H-terminated Ge(100)-(2×1) (one H per dimer atom), etch step (*Ge)GeF3 + HF(g) + H2O(g) → *GeH + GeF4(g) + H2O(g) (HF breaking the last Ge-Ge back bond, with H2O as the proton's relay; once the site has reacted with 2 HF), 1.28 nm² cell by rev-vdW-DF2//r2SCAN+rVV10 (remark: not checked against measurements; may include the relief of strain in an etched pit) → reaction energy (from the separated reactants to the separated products) 0.58 eV, reaction energy (from the separated reactants to the adsorbed products, before desorption) 0.20 eV, desorption energy of both gaseous products 0.37 eV
P substituting for Ti at the (131) twin boundary in C54 TiSi2, one solute atom per 0.73 nm², with a the shortest axis and c the longest by r2SCAN meta-GGA (remark: not checked against measurements) → Rice-Wang change in the work of separation per solute atom (negative if embrittling) (solute left where the cleavage finds it) -1.65 eV, change in the work of separation per area (solute left where the cleavage finds it) -0.36 J/m², free-surface segregation energy from a substitutional site in bulk TiSi2 (negative if bound) (solute left where the cleavage finds it) -2.80 eV